At the r²SCAN+rVV10 level, RbEuS2 [R-3m, no. 166] shows an ε″ (interband, 3 eV) of 0.64 and an ε″ (interband, 5 eV) of 3.1.
At the DFT (r2SCAN) level, ordered Rb0.5K1.5SeO3 [P-3, no. 147] shows an EFG tensor eigenvalue V_zz for O of 13.6 ×10²¹ V/m², an O-site field-gradient asymmetry parameter of 0.06, an absolute value of eQV_zz/h at the oxygen nucleus of 8.40 MHz and a highest NQR transition frequency for O of 2.52 MHz.
At the r²SCAN+rVV10 level, C9H8O2S [P21, no. 4] shows an average Bader volume per C atom of 12.1 Å^3, an average Bader volume per H atom of 5.8 Å^3, an average Bader volume per O atom of 17.8 Å^3 and an average Bader volume per S atom of 6.8 Å^3.
At the DFT (r2SCAN) level, the Mössbauer signal from 193Ir nuclei in AgIrF6 [C2/m, no. 12] shows an Ir Mössbauer isomer shift with respect to iridium metal of -0.71 mm/s.